First-principles data

formula & symmetry & system & theory & remark & result \\
\hline
Sc2InAl2N5 & R-3m & - & DFT (r2SCAN) & - & volume 10.4 Å³ per atom \\
W2CrSe4Te2 & P3m1 & -2.4% uniaxial strain along [0001] & DFT (r2SCAN) & not the ground state; doubtful & computed band gap 0.72 eV \\
PdGe & R-3m & - & r2SCAN+SOC & - & density of states within about 0.2 eV of the Fermi level 0.395 states/eV per atom; mean Fermi velocity 9.202 10⁵ m/s \\
TiZrTaS6 & P3m1 & - & rVV10 & - & bulk modulus 43 GPa \\
BaCo2F6 & P-31m & +1.6% uniaxial strain along [11-20] & PBEsol+DMFT & - & largest lasting moment of a d shell in the paramagnet 2.933 μB; largest instantaneous moment of a d shell 2.944 μB \\
Sc2InN3 & P-3m1 & - & DFT-PBEsol & without LO-TO splitting & top optical phonon 616 cm⁻¹ \\
Hg2AuCu & P4/mmm & - & DFT-PBEsol & - & density of states within about 0.4 eV of the Fermi level 0.286 states/eV per atom; highest zone-centre vibration of the computed cell 160.3 cm⁻¹ \\
4H-zinc(II) sulfide & - & +1% uniaxial strain along [11-20] & Stillinger-Weber (force field) & - & energy relative to the unstrained cell 0.347 meV/atom; uniaxial stress, positive in tension 0.556 GPa \\
Mg2GeSi & Amm2 & - & DFT (LDA) & - & energy of formation -0.09 eV per atom \\
MgHfGa2 & P4/mmm & - & SOGGA & - & energy of formation -0.38 eV per atom \\
KSrMg4 & F-43m & - & DFT-PBEsol & doubtful & density of states within about 0.2 eV of the Fermi level 0.747 states/eV per atom \\
CClN & Pmmn & at 3 GPa & HISS & - & computed band gap 7.38 eV \\
Sc3InAlN5 & Imm2 & - & PET-OMAD-S (machine-learned potential) & - & energy of formation -1.42 eV per atom \\
Zr4PdZn & Cmmm & - & SevenNet-l3i5 (machine-learned potential) & without LO-TO splitting & top optical phonon 166 cm⁻¹ \\
Nb3CuN & Pm-3m & - & DFT (LDA) & - & volume 14.2 Å³ per atom \\
Li4TeSeS4 & C2/m & - & hybrid DFT (HSE06) & - & density 3.175 g/cm³; mean distance to the nearest neighbour 2.487 Å; lattice constant a 10.13 Å; lattice constant b 6.889 Å; lattice constant c 5.433 Å; β of the conventional cell 90.99 ° \\